First-principles data

| Crystal | Symmetry | System | Theory | Result |
|---|---|---|---|---|
| (121)-oriented tetragonal ordered Cd0.5Zn0.5GeAs2 surface | I-4 | - | DFT (r2SCAN) | surface energy γ 0.65 J m-2 |
| hexagonal WSi2N4 | P63/mmc | - | hybrid DFT (HSE06) | calculated VBM–CBM gap 3.00 eV |
| HgTe | F-43m | face: (1 0 0) | r2SCAN+rVV10 | contribution of {100} to the surface area of the equilibrium crystal shape (ECS) 43 % |
| YB3O6 | P21/c | - | DFT (r2SCAN) | density 3.76 g/cm³; energy above the convex hull of competing phases 2 meV atom⁻¹; cohesion energy 6.94 eV atom⁻¹ |
| Pd6Ga2B | P21/c | - | DFT (r2SCAN) | formation energy per atom -0.49 eV atom⁻¹ |
| monoclinic strontium tungstate | P21/c | - | DFT (r2SCAN) | net magnetization 0.00 μB per atom |
| hexagonal dicobalt germanide | P63/mmc | - | DFT (r2SCAN) | maximum on-site magnetic moment 1.57 μ_B; magnetization 0.00 T; modulus of the electron spin polarization P(EF) 0.00 %; ferromagnetic stabilization energy relative to the lowest competing magnetic order -16 meV per magnetic atom |
| orthorhombic Zr4Ge2Bi | Cmce | - | DFT (r2SCAN) | density 8.05 g/cm³; energy above the convex hull of competing phases -5 meV atom⁻¹; cohesion energy 5.47 eV atom⁻¹; D(EF) 0.60 per eV per atom |
| AcTh3Ru4 | Pm | - | DFT (r2SCAN) | elongation of the Wulff shape 1.05; equilibrium crystal shape (ECS) flatness 1.09; Wulff area fraction of the main facet family 25 %; weighted surface energy of the Wulff shape 1.08 J m-2; E_f of a 5 nm nanoparticle -0.153 eV atom⁻¹; equilibrium crystal shape (ECS) sphericity Ψ 0.94 |
| tetragonal RaBa12O20 | I4/mmm | - | DFT (r2SCAN) | compression modulus 74 GPa |
| triclinic NH4Mo3S6·NH3 | P-1 | - | r2SCAN+rVV10 | compression modulus 47 GPa |
| Ga32As8P23N | P-42m | - | r2SCANh | net magnetization 0.00 μB per atom |